Simulation summary

compound & symmetry & method & result \\
\hline
AlHgIS & P3m1, No. 156 & rVV10 & c$_{13}$ 8.06 GPa; c$_{33}$ 29.34 GPa; c$_{44}$ 4.92 GPa; ν$_{VRH}$ 0.290; polycrystalline longitudinal sound velocity 2.722 km s⁻¹; polycrystalline transverse sound velocity 1.481 km s⁻¹ \\
MgCa2F6 & P-31m & PBEsol & c$_{13}$ 57.82 GPa; c$_{33}$ 83.25 GPa; c$_{44}$ 48.47 GPa; ν$_{VRH}$ 0.296; polycrystalline longitudinal sound velocity 6.443 km s⁻¹; polycrystalline transverse sound velocity 3.468 km s⁻¹ \\
AgAu$_{2}$Zn & P4/mmm, No. 123 & PBEsol & c$_{13}$ 140.8 GPa; c$_{33}$ 152.7 GPa; c$_{44}$ 59.97 GPa; Drude plasma energy ħω_p averaged over directions 8.552 eV; ω$_{p}$ (basal plane) 8.837 eV; intraband plasma frequency ω$_{p}$ (E ∥ c) 7.949 eV \\
ordered AlP$_{0.75}$As$_{0.25}$ & P3m1, No. 156 & PBEsol & c$_{13}$ 43.22 GPa; c$_{33}$ 165.1 GPa; c$_{44}$ 34.38 GPa; ν$_{VRH}$ 0.281; H$_{V}$ (empirical estimate) 6.412 GPa; polycrystalline longitudinal sound velocity 7.165 km s⁻¹ \\
B2PN & I-42d & PBEsol & c$_{13}$ 126.2 GPa; c$_{33}$ 462.4 GPa; c$_{44}$ 258.8 GPa; ν$_{VRH}$ 0.146; H$_{V}$ (empirical estimate) 34.01 GPa; polycrystalline longitudinal sound velocity 12.93 km s⁻¹ \\
HfAu2 & I4/mmm & LDA & c$_{13}$ 149.3 GPa; c$_{33}$ 340.6 GPa; c$_{44}$ 75.12 GPa; ν$_{VRH}$ 0.399 \\
Ba$_{3}$S$_{2}$Te & P-3m1, No. 164 & AM05 & c$_{13}$ 27.59 GPa; c$_{33}$ 59.16 GPa; c$_{44}$ 29.28 GPa; ν$_{VRH}$ 0.259; polycrystalline longitudinal sound velocity 3.772 km s⁻¹; polycrystalline transverse sound velocity 2.152 km s⁻¹ \\
ordered ScAl$_{0.5}$Ga$_{0.5}$ & P4/mmm, No. 123 & PBEsol & c$_{13}$ 73.88 GPa; c$_{33}$ 97.72 GPa; c$_{44}$ 84.65 GPa; Drude plasma energy ħω_p averaged over directions 3.600 eV; ω$_{p}$ (basal plane) 3.588 eV; intraband plasma frequency ω$_{p}$ (E ∥ c) 3.624 eV \\